First-principles data

formula; case; functional; remark; result
a-SiCN:H with 39 at.% H (modeled as Si₃₆N₂₂C₂₈H₅₄); reaction Si-CH3 + H2 → Si-H + CH4 of one molecule with one Si-CH3 bond, at a typical Si–C linkage of 1.87 Å, target Si bonded to 2 N and 2 C, leaving C to 3 H and 1 Si, with Si–C–X angles of 107°, 111° and 115°; r2SCAN+rVV10; "this method missed its lab check on reaction energies; the glass is a bond-switching model"; "ΔrG at 25 °C and gas partial pressures of 1 bar each, with the by-product released as a gas -0.14 eV; ΔrG at 400 °C and gas partial pressures of 1 bar each, with the by-product released as a gas -0.21 eV; ΔrG at 900 °C and gas partial pressures of 1 bar each, with the by-product released as a gas -0.24 eV"
amorphous SiOCN with 11% H (modelled as Si40O40N18C10H14); reaction Si-N + NH3 → Si-NH2 + H-N of one molecule with one Si-N bond, at one 1.8 Å bond picked for a low transition state, with the attacked Si bonded to 1 O, 2 N and 1 C, and the leaving N to 3 Si at angles of 111° and 131° to the bond; r2SCAN+rVV10; "this method missed its lab check on reaction energies; the glass is a bond-switching model"; "Gibbs free energy of reaction at 25 °C with each gas at 1 bar -0.03 eV; Gibbs free energy of reaction at 400 °C with each gas at 1 bar 0.61 eV; Gibbs free energy of reaction at 900 °C with each gas at 1 bar 1.43 eV"
MgAl₂O₄ in non-crystalline form; reaction Al-O + H2O → Al-OH + H-O of one molecule with one Al-O bond, for one 1.84 Å Al–O bond chosen for a low-energy transition state, attacked Al bonded to 5 O, leaving O bonded to 2 Al and 1 Mg at 94° and 141° to that bond; r2SCAN+rVV10; "this method missed its lab check on reaction energies; a learned potential made the glass; other bonds change too; the search is unsure in glasses with a metal"; "Gibbs free energy of reaction at 25 °C with each gas at 1 bar -0.16 eV; Gibbs free energy of reaction at 400 °C with each gas at 1 bar 0.45 eV; Gibbs free energy of reaction at 900 °C with each gas at 1 bar 1.23 eV"
Si₄O₅N₂ in non-crystalline form; reaction Si-O + H2O → Si-OH + H-O of one molecule with one Si-O bond, scissile bond 1.67 Å, one site picked for low product energy, Si reaction center bound to 3 O and 1 N, departing O bound to 2 Si at 91° from the scissile bond; r2SCAN+rVV10; "this method missed its lab check on reaction energies; a learned potential made the glass"; "Gibbs free energy of reaction at 25 °C with each gas at 1 bar -0.64 eV; Gibbs free energy of reaction at 400 °C with each gas at 1 bar -0.02 eV; Gibbs free energy of reaction at 900 °C with each gas at 1 bar 0.76 eV"